Computed values

Crystal, Space group, Case, Functional, Strain normal to the (001) plane [%]
iron nickel nitride FeNiN, P4/mmm, under biaxial strain of +1% in the (001) plane, PBE, -0.473
Ta2Co, I4/mcm, +1% biaxial strain in the (001) plane, PBE, -0.783
lanthanum iron platinum germanide LaFePtGe₂, I4̄m2, under biaxial strain of -3% in the (001) plane, PBE, 3.745
La4Ni3O10, I4/mmm, +1.6% biaxial strain in the (001) plane, PBEsol, -1.423
HfGeTi₂O₈, Pmm2, under biaxial strain of -1% in the (001) plane, r²SCAN+rVV10, 1.690
In2GaAs3, I-4m2, -3% biaxial strain in the (001) plane, PBEsol, 3.053
titanium niobium oxide TiNbO₄, I4̄m2, under biaxial strain of -1.2% in the (001) plane, PBEsol, 2.430
In₂Fe₂CSe, P4mm, under biaxial strain of +0.8% in the (001) plane, PBEsol, -0.898
SnGeO₂, P4/nmm, under biaxial strain of +1.5% in the (001) plane, rev-vdW-DF2, -0.869
RhCuAl₂ intermetallic, P4/mmm, under biaxial strain of +2% in the (001) plane, PBEsol, -2.558
Hf₃CrC₂N₂, P4mm, under biaxial strain of -0.5% in the (001) plane, PBE, 0.190
lithium zinc oxide Li₆ZnO₄, P4₂/nmc, under biaxial strain of +0.5% in the (001) plane, PBE, -0.241
AlPO4, I-4, +1% biaxial strain in the (001) plane, r2SCAN, -0.430
In₃PSb₂, I4̄m2, under biaxial strain of +0.5% in the (001) plane, PBE, -0.519
β-MnO₂, -, under biaxial strain of +2.4% in the (001) plane, PBEsol, -1.585
MnFe₂Ni₉ intermetallic, P4/mmm, under biaxial strain of +1.5% in the (001) plane, PBEsol, -1.711